Within HSE03, LaScNi2Ga2 (P-3m1) is found to have an average DOS within approximately ±0.4 eV of the Fermi level of 0.688 states/eV per atom.
A slab cut parallel to the (10-10) plane of RbVBr3 (t ≈ 13 Å, outermost Rb atoms replaced with Na) was studied in hybrid DFT (HSE06), where its E_vac − E_VBM equals 5.13 eV.
MnFeNiGa (F-43m) was studied in DFT (LDA), where its average DOS within approximately ±0.4 eV of the Fermi level equals 0.822 states/eV per atom, its spin polarization ratio near the Fermi energy equals 42.27 %, its largest on-site spin moment equals 2.612 Bohr magnetons, its MAE per atom (> 0 for easy axis) equals 0.000 meV/atom, its magnetocrystalline anisotropy constant K (K > 0 for an easy axis) equals 0.000 MJ/m³ and its atomic orbital magnetic moment (most magnetic element) equals 0.021 Bohr magnetons.
Within DFT (r2SCAN), N on the O site (site 5 of 8) in Hf2SnGeO8 (Pm) (on 1 of 16 sublattice sites) is found to have a net spin magnetization integrated over the cell of 1 Bohr magnetons and a largest on-site spin moment of 0.699 Bohr magnetons.